Computed values

According to HSE06 ΔSCF on r2SCAN+rVV10 geometries, a C atom (in C4H10AlO; bonded to 3 H and C; one of 2 alike) of the adsorbed product of the step O-H* + AlMe2(OiPr) → O-AlMe(OiPr)* + CH4 on hydroxylated α-Al2O3(0001), with 15.3 bridging OH per nm² (coverage 0.73 per nm²) (remark: its lab check passed, but had no case like this; the product may have lower forms) has a C 1s core-level binding energy (CLBE, from the surface's pre-adsorption vacuum level, aligned to one measured peak) of 288.99 eV.

According to HSE06 on r2SCAN geometries, an O atom (bonded to 2 Ga and 2 Zn; 3.56 Å from the defect) at interstitial H (charge +1; as a hydroxyl; nearest metals Ga at 2.4 Å, Zn at 2.5 Å, Zn at 2.6 Å, In at 2.9 Å and Zn at 2.9 Å) in amorphous InGaZnO4 (cooled at 270 K/ps) (remark: such values missed their lab check; a learned potential made the glass; includes a lasting rearrangement of the glass) has a ¹⁷O quadrupolar coupling constant C_Q of -4.42 MHz.

According to a mean-field microkinetic model on r2SCAN+rVV10//rev-vdW-DF2 (worse than guessing on published processes), thermal ALD of Mo3Si on Si-terminated Mo3Si(110) from MoI4, then SiH3Cl (doses: 10 Pa for 2 s then 100 Pa for 10 s, with 5 s purges) (remark: this model missed its lab check; growth from the precursor alone may be false; some by-products' volatility is assumed; no growth of Mo3Si; that may be false, as this functional puts deposition too far uphill) has a net Mo loading per cycle at T = 100 °C of 0.052 atoms/nm² and a net Si loading per cycle at T = 100 °C of 0.10 atoms/nm².

At the transition-state theory on r2SCAN+rVV10 level, the reaction Ru(tmm)(CO)3 → Ru(tmm)(CO)2* + CO* (Ru(tmm)(CO)3 = tricarbonyl(trimethylenemethane)ruthenium) at a full inhibitor layer of methanethiol (bound by MeSH → CH3S* + ½ H2; 6.3 per nm²), less one molecule per cell, on bare ruthenium(0001) (10 Pa gas pressure, 1.57 nm² cell) (remark: not checked against measurements; a spectator ligand has slipped on or left its metal; from a constrained structure, not a true saddle; the inhibitors move aside, over an unknown barrier; the top may be a constrained point on the way into the layer; with estimated vibrations) shows a log10 of the net rate per site in s⁻¹ at 150 °C, for this reaction in the absence of competing ones of -9.0, a log10 of the net rate per site in s⁻¹ at 250 °C, for this reaction in the absence of competing ones of -7.6 and a log10 of the net rate per site in s⁻¹ at 350 °C, for this reaction in the absence of competing ones of -6.6.

At the r2SCAN with spin–orbit coupling + a Boltzmann size-effect model level, ordered Mg<sub>0.5</sub>Cd<sub>0.5</sub>Ag in Fm-3m (Fuchs–Sondheimer p = 0, no grain-boundary scattering, averaged over orientations) (remark: not checked against measurements; its bulk resistivity comes from a calculation that missed its lab check) shows a line resistivity at 295 K (5 nm CD, aspect ratio 1) of 22.8 uOhm cm, a line resistivity at 295 K (10 nm CD, aspect ratio 1) of 13.6 uOhm cm, a line resistivity at 295 K (20 nm CD, aspect ratio 1) of 8.99 uOhm cm and a line resistivity at 295 K (50 nm CD, aspect ratio 1) of 6.18 uOhm cm.

According to DFT (PBEsol), the band of the O-H stretch of OH bonded to Hf (the 3rd highest in wavenumber of 3 such; one mode per cell) at the reacting site before the step Hf-O-H* + ZrCl4 → Hf-O-ZrCl3* + HCl (earlier: HfCl4 binds at O-H and loses Cl as HCl, then H2O replaces the grafted group's Cl with OH, releasing HCl (three times)) on alpha-cristobalite SiO<sub>2</sub> (101) surface carrying 4.9 × 10¹⁴ single silanols/cm² (lateral cell size 1.6 nm²) (remark: not checked against measurements) has an infrared intensity per cell for polarization perpendicular to the surface of 23 km/mol.

At the DFT (r2SCAN) level, Sb on Si's site next to Se on Si's site in diamond cubic Si in Fd-3m (net spin 0 μB at charge +1 and 1 μB at charge 0) (remark: it has rearranged away from the named sites; depends on the cell's size; such energies were too low in their lab check) shows an E<sub>em</sub>^vert (e⁻ capture, initial q = +1) of 0.06 eV, a vertical defect-to-conduction-band transition energy, initial charge 0 of 0.13 eV, a vertical emission energy for radiative hole capture at charge state 0 of 0.64 eV and a vertical photoionization energy for hole emission from charge state +1 of 0.71 eV.

According to r2SCAN+rVV10//rev-vdW-DF2, the surface step Ta(CH<sub>3</sub>O)(ads) → Ta(ads) + CH<sub>3</sub>O(ads) on TaSi<sub>2</sub>(10-12) with Si termination (remark: this method puts whole depositions too far uphill) has a surface reaction energy ΔE, each adsorbate in its own cell of 1.07 eV.

According to r2SCAN+rVV10, the reaction Ga (second layer) + Si (top layer) → Ga (top layer) + Si (second layer) (direct exchange between the top two layers; the two bonded atoms swap places directly, with no adatom or vacancy to help) on clean Si(001)-2×1, strained by −1.5% in its plane (2.29 nm² cell) has a zero-point correction to the activation barrier (from an intermediate) of -0.04 eV and a ZPE correction to the reaction energy of 0.01 eV.

According to rev-vdW-DF2//r2SCAN+rVV10, gaseous InH3 (remark: only r2SCAN+rVV10 has a lab check's verdict) has an E(dimer) − 2E(monomer), per dimer of -1.04 eV.

According to HSE06 + Boltzmann transport with a constant relaxation time, Lu<sub>5</sub>Ir<sub>2</sub> in C2/c (structure optimized with r2SCAN, axes chosen so that a > c > b) (remark: the same calculation in r2SCAN missed its lab check on Hall coefficients for a constant mean free path) has an ordinary Hall effect (OHE) coefficient averaged over orientations at 295 K (weak field, negative for electrons) of -7.22 ×10⁻¹⁰ m³/C.

According to scalar-relativistic Hartree-Fock, a free pair of neutral technetium and mercury atoms (lowest electronic state found, relative to the separated-atom limit) (remark: not checked against measurements) has a potential energy of interaction with the atoms 0.9 Å apart of 445.6 eV, a potential energy of interaction with the atoms 1 Å apart of 277.3 eV, a potential energy of interaction with the atoms 1.1 Å apart of 177.8 eV, a potential energy of interaction with the atoms 1.2 Å apart of 117.3 eV, a potential energy of interaction with the atoms 1.3 Å apart of 79.67 eV and a potential energy of interaction with the atoms 1.4 Å apart of 55.56 eV.

According to ωB97M(2)//PBE0-D3(BJ), the gas-phase reaction Sc(OtBu)3 → Sc(OtBu)2 + OtBu (remark: not checked against measurements) has a bond strength as the dissociation enthalpy at T = 298 K of 478.3 kJ mol⁻¹.

According to optB88-vdW//r2SCAN+rVV10, the reaction O-[C3H9Si]* + MoO2Cl2 → O-MoOCl2(O[C3H9Si])* at a full inhibitor layer of (dimethylamino)trimethylsilane (bound by SiMe3(NMe2) + H* → SiC3H9* + C2H7N; 2.5 per nm²) on amorphous HfO2 with 6.7 OH per nm² (1.19 nm² cell) (remark: not checked against measurements; an unconfirmed saddle; one patch of a glass that a learned potential made) has a ΔE<sub>TS</sub> (vs. separated reactants) of 0.30 eV and a reaction barrier from the adsorbed state of 1.39 eV.

At the B3LYP-D4/C-PCM with no outer waters level, aqueous-phase [CoF<sub>3</sub>(H<sub>2</sub>O)<sub>3</sub>] (octahedral coordination, spin singlet) shows a shortest bonded Co–F distance of 1.824 Å, a longest bonded Co–F distance of 1.845 Å, a shortest Co–O(water) distance of 1.931 Å and a longest Co–O(H2O) bond of 1.957 Å.

At the HSE06 (partly with r2SCAN force constants) + T-matrix and Boltzmann transport level, Be on In's site in zinc-blende InP in F-43m (charge -1, no free-carrier scattering, 1e20 defects/cm³) (remark: the same calculation in r2SCAN missed its lab check on dopants that give free carriers; the defect's scattering is probably a little low) shows a 300 K lattice thermal conductivity with phonon MFPs boundary-limited to 20 nm of 3.83 W m-1 K-1, a 300 K lattice thermal conductivity with phonon MFPs boundary-limited to 100 nm of 8.75 W m-1 K-1 and a 300 K lattice thermal conductivity with phonon MFPs boundary-limited to 1000 nm of 19.4 W m-1 K-1.

According to PBE0-D3(BJ)/SMD//B3LYP-D4 with no outer waters, the aqueous conversion of [TeO(OH)2(H2O)] (seesaw, singlet) to [Te(OH)4] (seesaw, singlet) (balanced by liquid water) (remark: not checked against measurements) has a standard Gibbs energy change (ΔG°, 25 °C) of 0.6 kJ mol⁻¹.

At the r2SCAN+rVV10 level, the reaction MoCl5 → MoCl5* (between the inhibitors) at a full inhibitor layer of 1-hexyne (bound by BuCCH → C6H9* + ½ H2; 5.9 per nm²), less one molecule per cell, on bare molybdenum(110) (lateral cell area: 1.54 nm²) (remark: not checked against measurements; the top may be a constrained point on the way into the layer) shows a ΔE<sub>TS</sub> (vs. separated reactants) of -0.83 eV.

At the B2GP-PLYP-D3(BJ)//ωB97X-D3(BJ) level, gas-phase negative ion formation via e⁻ + CHClBr<sub>2</sub> → CHBr<sub>2</sub>⁻ + Cl (remark: not checked against measurements) shows a 0 K thermochemical threshold energy of 1.49 eV.

According to ωB97M-V//PBE0-D3(BJ), the gas-phase reaction Zr(NHMe)(OMe)3 → Zr(OMe)3 + NHMe (remark: not checked against measurements) has a bond strength as the dissociation enthalpy at T = 298 K of 374.0 kJ mol⁻¹, a reaction Gibbs free energy at 298 K and 1 bar of 322 kJ mol⁻¹, a reaction Gibbs free energy at 500 K and 1 bar of 283 kJ mol⁻¹ and a reaction Gibbs free energy at 700 K and 1 bar of 245 kJ mol⁻¹.

According to harmonic transition-state theory on r2SCAN+rVV10//rev-vdW-DF2, C<sub>2</sub>H<sub>5</sub>* decomposition to C<sub>2</sub>H<sub>4</sub>* + H* on the Si termination of C49-TiSi<sub>2</sub>(021) in the a < c < b cell setting (remark: the same calculation in rev-vdW-DF2 missed its lab check on barriers) has a log10 k<sub>fwd</sub> (s⁻¹) at 200 °C of -4.1, a log10 k<sub>fwd</sub> (s⁻¹) at 300 °C of -1.2, a log10 k<sub>fwd</sub> (s⁻¹) at 400 °C of 0.8 and a log10 k<sub>b</sub> (s⁻¹ per site, unit coverages) at 300 °C of 0.7.

At the r2SCAN+rVV10 level, NaCl-type Al<sub>0.75</sub>Sc<sub>0.25</sub>N with Y substituting 8.33% of the cations (zero stress, one Al<sub>32</sub>Sc<sub>12</sub>Y<sub>4</sub>N<sub>48</sub> special quasirandom structure (SQS)) shows an effective coordination number of N of 5.6 and an average length of bonds to N of 2.108 Å.

According to r2SCAN+rVV10 on rescaled r2SCAN geometries, O trapped at a vacancy of Au in AuAl2 in Fm-3m (O next to 3 Al, including the vacancy's formation, O taken from O2 gas, removed Au referred to the pure element) (remark: not checked against measurements) has a solution energy without ZPE correction of -0.88 eV and a ZPE-corrected solution energy (ZPE from r2SCAN) of -0.86 eV.

At the RPBE level, N migration by the interstitial mechanism in Nb in Im-3m (path: the lowest for long-range travel) (remark: an unconfirmed saddle) shows a migration barrier of 1.32 eV.

At the LAK on r2SCAN geometries level, an O atom (bonded to 4 In at 2.14 to 2.25 Å) in amorphous In<sub>2</sub>O<sub>3</sub> (pristine structure from quench run 4) (remark: such values missed their lab check; a learned potential made the glass) shows a ¹⁷O quadrupolar coupling constant C_Q of 2.43 MHz.

According to B2GP-PLYP-D3(BJ)//ωB97X-D3(BJ), the gas-phase ion-pair formation e⁻ + GaCl2(OiPr) → GaCl2⁻ + OiPr⁺ (rearranged) + e⁻ (remark: not checked against measurements) has a 0 K thermochemical threshold energy of 6.40 eV.

At the B3LYP-D4/C-PCM level, the fourth transition state in the aqueous cleavage of the Si-N bond of SiF3-NHSiH3 (a cluster model of silicon nitride) by HF with HCl (3 further explicit waters, etchant at 1 mol/L, its parts already together, associative path; at this point: Si-N breaks and H transfer) shows a Si–N distance to the leaving group of 3.260 Å and an abs(ν<sub>imag</sub>) of 51 cm^-1.

According to RPBE//rev-vdW-DF2, CH3N(C)CH2CNCH* dissociation to CH3N(C)CH2CNC* + H* at the (111) surface of nickel has an intrinsic activation energy of the surface step, from the adsorbed reactant of 0.56 eV.

At the B2GP-PLYP-D3(BJ)//ωB97X-D3(BJ) level, gas-phase negative ion formation via e⁻ + ZrF<sub>2</sub>(NH<sub>2</sub>) → ZrF(NH<sub>2</sub>)⁻ + F (remark: not checked against measurements) shows a 0 K thermochemical threshold energy of 6.26 eV.

At the B3LYP-D4/C-PCM with no outer waters level, the [Zn(NH<sub>3</sub>)<sub>2</sub>(H<sub>2</sub>O)<sub>4</sub>]²⁺ complex in water (octahedral coordination, spin singlet) shows a d(Zn–NH3) of 2.103 Å, a shortest Zn–O(water) distance of 2.195 Å and a longest Zn–O(H2O) bond of 2.211 Å.

According to LAK on r2SCAN geometries, an O atom (bonded to 2 Ga and 2 Zn; 2.81 Å from the defect) at interstitial H (charge -1; as a hydroxyl; nearest metals Zn at 2.4 Å, In at 2.7 Å, In at 2.8 Å, Ga at 2.9 Å and In at 3.1 Å) in non-crystalline In–Ga–Zn oxide with [In]:[Ga]:[Zn] = 2:2:1 (remark: such values missed their lab check; a learned potential made the glass; metals trap two of the electrons, and in HSE06 such forms are almost never as stable as charge +1) has a ¹⁷O quadrupolar coupling constant C_Q of 3.27 MHz.

According to HSE06-D3(BJ) on r2SCAN+rVV10 geometries, the CO<sub>2</sub> + holey h-BN system (one molecule on a free-standing single layer, six atoms of one ring removed, 6 rim atoms bearing one H apiece) (remark: r2SCAN+rVV10 missed its lab check on the few such cases measured; bonds of the sheet break open; the molecule pulls one of the sheet's atoms from its place; one such state, which may not be the lowest) has an energy relative to the free gas (chemisorbed) of -0.65 eV.